Calculated properties

OH-terminated amorphous SiO2 (4.1 OH nm⁻²), reaction O-H* + O-Zr(NEt2)3* → (O)2Zr(NEt2)2* + HNEt2 (later ligand exchange; following O-H* + Zr(NEt2)4 → O-Zr(NEt2)3* + HNEt2; the grafted Zr is bonded to one O of the surface), 1.45 nm² cell by rev-vdW-DF2//r2SCAN+rVV10 (remark: r2SCAN+rVV10 missed its lab check on barriers; may be largely strain; one patch of a glass that a learned potential made) → activation energy 0.08 eV, reverse barrier from the adsorbed products 0.62 eV, overall ΔE‡ including the desorption step (greatest rise from any state to any that follows it) 0.44 eV